r2SCAN+U gives NiGeTeO6 (P312) a net magnetization of 0.00 μB/atom. HSE06 with r2SCAN's spin-orbit shift predicts that a bilayer with BN on top of PtSSe has a theoretical bandgap of PtSSe of 2.11 eV and a theoretical bandgap of BN of 5.65 eV. r2SCAN+rVV10 with HSE06 band edges predicts that the P63mc ZnO(10-10)/Pnma BaCO3(001) heterojunction, lattice match 4 has a hole barrier from ZnO into BaCO3 of 0.571 eV and an electron barrier from BaCO3 into ZnO of -3.17 eV. r2SCAN+rVV10 with HSE06 band edges gives the Fd-3m Bi2Sn2O7(110)/Pm-3m LaAlO3(110) heterojunction a hole barrier from Bi2Sn2O7 into LaAlO3 of -0.674 eV and an electron barrier from LaAlO3 into Bi2Sn2O7 of -2.03 eV. r2SCAN+rVV10 predicts that a P4/mbm Mo3B2(201)/Fm-3m Cu(110) junction has a work of separation (WoS) of 3.90 J m-2, a shortest interatomic distance across the interface of 1.96 angstrom and a V_CPD of 0.215 eV. r2SCAN+rVV10 predicts that an I-43m Ca4Al6O13(100)/Pm-3m SrTiO3(100) junction has a work of separation (WoS) of 1.49 J m-2, a shortest interatomic distance across the interface of 1.79 angstrom and a dipole potential step across the interface of -1.06 eV. r2SCAN+rVV10 with HSE06 band edges predicts that the P-3m1 ZrS2(0001)/P63/mmc WSe2(0001) heterojunction has a hole barrier from ZrS2 into WSe2 of -1.60 eV and an electron barrier from WSe2 into ZrS2 of -1.35 eV. r2SCAN+rVV10 with HSE06 band edges predicts that the Fd-3m ZnGa2O4(100)/Fd-3m Co3O4(100) heterojunction has a hole barrier from ZnGa2O4 into Co3O4 of -1.49 eV and an electron barrier from Co3O4 into ZnGa2O4 of -0.269 eV. r2SCAN+rVV10 with HSE06 band edges gives Fd-3m TiW(100) [bcc (100)] on P3121 Te(10-10) (remark: this method failed a lab check: a barrier's change between two metals on one substrate) a Schottky barrier height for electrons of 0.270 eV and a Schottky barrier height for holes of 0.142 eV. r2SCAN+rVV10 predicts that F-43m AlSb(110) on Fm-3m SrS(100) has a work of separation (WoS) of 0.507 J m-2, a shortest interatomic distance across the interface of 2.37 angstrom and a dipole potential step across the interface of 1.78 eV. r2SCAN+rVV10 predicts that Pnma CaTiO3(010) on Pna21 CdP2(100) has a work of separation (WoS) of 0.824 J m-2, a shortest interatomic distance across the interface of 2.25 angstrom and a dipole potential step across the interface of -0.117 eV. r2SCAN+rVV10 gives Fm-3m TiC(100) on Fm-3m TaC(100) a work of separation (WoS) of 4.51 J m-2, a shortest interatomic distance across the interface of 2.15 angstrom and a V_CPD of 0.968 eV. r2SCAN+rVV10 with HSE06 band edges gives I41/amd ZrSiO4(110) contacted by Pm-3m TiRu(100) (remark: this method failed a lab check: a barrier's change between two metals on one substrate) a Schottky barrier height for electrons of 1.44 eV and a Schottky barrier height for holes of 5.05 eV. r2SCAN+rVV10 with HSE06 band edges predicts that the F-43m SiGe(110)/P4mm BaTiO3(110) heterojunction has a hole barrier from SiGe into BaTiO3 of 3.24 eV and an electron barrier from BaTiO3 into SiGe of 0.960 eV. r2SCAN+rVV10 with HSE06 band edges gives MoSi2N4 monolayer contacted by Ag(100) (remark: this method failed a lab check: a barrier's change between two contacts, against spectra) a Schottky barrier height for electrons of 0.114 eV and a Schottky barrier height for holes of 2.26 eV. r2SCAN+rVV10 gives a P4/nmm Ta2Se(001)/P4/ncc Sr3SiO5(101) junction (remark: this method failed a lab check: work of separation) a work of separation (WoS) of 0.524 J m-2.